Calculated properties

Calculations on a surface Si atom (bonded to 3 N, and to O of the adsorbate; 0.2 Å below the adsorbate-free surface's top heavy atom) beside reacted iPrOH (split into C3H7O (on Si) and H (on N)) on clean β-Si₃N₄(0001) surface (at a coverage of 0.67/nm²) with PBEsol ΔSCF on r²SCAN+rVV10 geometries (remark: its lab check passed, but had no case like this; the surface is metastable, as it has a lower form; other products may be lower) yield a binding energy E_b of the silicon 2p3/2 level with respect to the vacuum level of the surface without adsorbates (calibrated to one measured line) of 107.13 eV and a Si 2p3/2 core-level shift with respect to the substrate line of 0.41 eV. With PBEsol ΔSCF on r²SCAN+rVV10 geometries, we obtain for a surface Si atom (bonded to Si and 2 Ge, and to O of the adsorbate; level with the adsorbate-free surface's top heavy atom) beside reacted HCHO (turned into CH3O (with H from the slab, on Si)) on Si0.5Ge0.5(100)-(2×1), with one H on each dimer atom (coverage 0.82 per nm²) (remark: one random arrangement of the alloy; other products may be lower) a binding energy E_b of the silicon 2p3/2 level with respect to the vacuum level of the surface without adsorbates (calibrated to one measured line) of 104.77 eV and a Si 2p3/2 core-level shift with respect to the substrate line of 0.69 eV. Calculations on a surface Si atom (bonded to 3 Si, and to W of the adsorbate; 0.2 Å below the adsorbate-free surface's top heavy atom; one of 2 alike) beside reacted WCl5 (split into Cl3W (on Si) and 2 × Cl (on Si)) on clean Si(100)-p(2×2) with buckled dimers (at a coverage of 0.85/nm²) with HSE06 ΔSCF on r²SCAN+rVV10 geometries (remark: its lab check passed, but had no case like this; other products may be lower) yield a binding energy E_b of the silicon 2p3/2 level with respect to the vacuum level of the surface without adsorbates (calibrated to one measured line) of 104.34 eV and a Si 2p3/2 core-level shift with respect to the substrate line of 0.05 eV. With r²SCAN ΔSCF on r²SCAN+rVV10 geometries, we obtain for a surface Si atom (bonded to Si and 4 Ti, and to In of the adsorbate; level with the adsorbate-free surface's top heavy atom) beside reacted InCl3 (split into In (on Si) and 3 × Cl (on Ti)) on bare C54-TiSi2(001) (coverage 0.64 per nm²) (remark: its lab check passed, but had no case like this; the thin slab distorts; the surface is metastable, as it has a lower form; other products may be lower) a Si 2p3/2 binding energy (referenced to the Fermi level, calibrated to one measured line) of 99.09 eV, a Si 2p3/2 core-level shift with respect to the substrate line of 0.11 eV, an initial-state Si 2p3/2 chemical shift referenced to the substrate signal of 0.30 eV and a final-state contribution to the Si 2p3/2 core-level shift relative to the substrate peak of -0.19 eV. With PBEsol ΔSCF on r²SCAN+rVV10 geometries, we obtain for a Si atom (in SiH; bonded to H, and to 3 Rh of the surface) of the adsorbed product of the step SiH2Cl* → SiH2* + Cl* (earlier: SiH2Cl2 dissociates at its bond to Cl) on uncovered (111) face of rhodium (at a coverage of 1.01/nm²) (remark: its lab check passed, but had no case like this; the product may have lower forms) a Si 2p3/2 binding energy (referenced to the Fermi level, calibrated to one measured line) of 99.22 eV. Calculations on a Si atom (in C4H12N2Si; bonded to 2 N, and to 2 Ir of the surface) of reacted SiH2(NMe2)2 (split into C4H12N2Si (on Ir) and 2 × H (on Ir)) on bare Ir(111) (coverage 0.98 per nm²) with RPBE ΔSCF on r²SCAN+rVV10 geometries (remark: its lab check passed, but had no case like this; other products may be lower) yield a Si 2p3/2 binding energy (referenced to the Fermi level, calibrated to one measured line) of 99.97 eV. Calculations on a Si atom (bonded to 3 C and Cl) of intact adsorbed SiMe3Cl on clean m-HfO₂(001) (at a coverage of 0.95/nm²) with HSE06 ΔSCF on r²SCAN+rVV10 geometries (remark: its lab check passed, but had no case like this; the surface is metastable, as it has a lower form; at best metastable, as a reacted form is lower; a bond of the surface opens) yield a binding energy E_b of the silicon 2p3/2 level with respect to the vacuum level of the surface without adsorbates (calibrated to one measured line) of 107.58 eV. With HSE06 ΔSCF on r²SCAN+rVV10 geometries, we obtain for a surface Si atom (bonded to 4 O, and to O of the adsorbate; 0.3 Å below the adsorbate-free surface's top heavy atom) beside intact adsorbed AlMe2(OiPr) on clean α-quartz SiO₂(0001), reconstructed with Si–O–Si bridges (at a coverage of 0.70/nm²) (remark: its lab check passed, but had no case like this) a binding energy E_b of the silicon 2p3/2 level with respect to the vacuum level of the surface without adsorbates (calibrated to one measured line) of 109.13 eV and a Si 2p3/2 core-level shift with respect to the substrate line of 0.10 eV. Calculations on a Si atom (in H5Si2; bonded to 3 H and Si) of reacted Si2H6 (split into H5Si2 (on O) and H (on Ga)) on bare β-Ga2O3(010) (coverage 0.73 per nm²) with HSE06 ΔSCF on r²SCAN+rVV10 geometries (remark: its lab check passed, but had no case like this; the surface is metastable, as it has a lower form; other products may be lower) yield a binding energy E_b of the silicon 2p3/2 level with respect to the vacuum level of the surface without adsorbates (calibrated to one measured line) of 106.96 eV. Calculations on a Si atom (in C8H20N2Si; bonded to H and 2 N, and to 2 Mo of the surface) of reacted SiH2(NEt2)2 (split into C8H21N2Si (on Mo) and H (on Mo)) on uncovered (110) face of molybdenum (at a coverage of 0.65/nm²) with r²SCAN ΔSCF on r²SCAN+rVV10 geometries (remark: its lab check passed, but had no case like this; other products may be lower) yield a Si 2p3/2 binding energy (referenced to the Fermi level, calibrated to one measured line) of 100.58 eV. Calculations on a Si atom (bonded to N and 3 C; one of 2 alike) of intact adsorbed SiMe3(NHSiMe3) on clean hexagonal La₂O₃(0001) (at a coverage of 0.83/nm²) with r²SCAN ΔSCF on r²SCAN+rVV10 geometries (remark: its lab check passed, but had no case like this; a little less sure, as it converged slowly) yield a binding energy E_b of the silicon 2p3/2 level with respect to the vacuum level of the surface without adsorbates (calibrated to one measured line) of 105.46 eV. Calculations on a Si atom (in ClH2Si; bonded to 2 H and Cl, and to N of the surface) of the adsorbed product of the step N-H* + SiH2Cl2 → N-SiH2Cl* + HCl on TiN(111) slab capped by a complete layer of NH in place of the next N plane (at a coverage of 1.08/nm²) with PBEsol ΔSCF on r²SCAN+rVV10 geometries (remark: its lab check passed, but had no case like this; an idealized termination; the product may have lower forms) yield a Si 2p3/2 binding energy (referenced to the Fermi level, calibrated to one measured line) of 101.52 eV. Calculations on a Si atom (in C2H7NSi; bonded to H and N, and to 2 O of the surface) of the adsorbed product of the step O-H* + O-SiH(NMe2)2* → (O)2SiH(NMe2)* + HNMe2 (earlier: SiH(NMe2)3 binds at O-H and loses NMe2 as HNMe2) on α-Al₂O₃ (0001) (hydroxylated, bridging OH: 15.3 nm⁻²) (at a coverage of 0.73/nm²) with PBEsol ΔSCF on r²SCAN+rVV10 geometries (remark: its lab check passed, but had no case like this; the product may have lower forms) yield a binding energy E_b of the silicon 2p3/2 level with respect to the vacuum level of the surface without adsorbates (calibrated to one measured line) of 105.49 eV. With r²SCAN ΔSCF on r²SCAN+rVV10 geometries, we obtain for a Si atom (bonded to 2 C and 2 Cl) of intact adsorbed SiMe2Cl2 on bare NiSi(010), in the setting Pnma, whose b is the shortest axis (coverage 0.89 per nm²) (remark: its lab check passed, but had no case like this; the thin slab distorts; the surface is metastable, as it has a lower form; at best metastable, as a reacted form is lower) a Si 2p3/2 binding energy (referenced to the Fermi level, calibrated to one measured line) of 102.60 eV, a Si 2p3/2 core-level shift with respect to the substrate line of 3.04 eV, an initial-state Si 2p3/2 chemical shift referenced to the substrate signal of 1.42 eV and a final-state contribution to the Si 2p3/2 core-level shift relative to the substrate peak of 1.62 eV. With PBEsol ΔSCF on r²SCAN+rVV10 geometries, we obtain for a Si atom (bonded to O and 3 C) of intact adsorbed SiMe3(OMe) on clean Ge(100)-p(2×2) with buckled dimers (at a coverage of 0.78/nm²) (remark: its lab check passed, but had no case like this) a binding energy E_b of the silicon 2p3/2 level with respect to the vacuum level of the surface without adsorbates (calibrated to one measured line) of 106.43 eV. Calculations on a surface Si atom (bonded to Co, and to 2 Cl and P of the adsorbate; 1.1 Å above the adsorbate-free surface's top heavy atom) beside reacted PCl3 (split into P (on Co and Si), 2 × Cl (on Si) and Cl (on Co and Si)) on Si-terminated bare CoSi₂(111) surface (outermost trilayer Si-Co-Si) (at a coverage of 0.91/nm²) with r²SCAN ΔSCF on r²SCAN+rVV10 geometries (remark: its lab check passed, but had no case like this; other products may be lower) yield a Si 2p3/2 binding energy (referenced to the Fermi level, calibrated to one measured line) of 100.72 eV, a Si 2p3/2 core-level shift with respect to the substrate line of 1.33 eV, an initial-state Si 2p3/2 chemical shift referenced to the substrate signal of 1.16 eV and a final-state contribution to the Si 2p3/2 core-level shift relative to the substrate peak of 0.17 eV.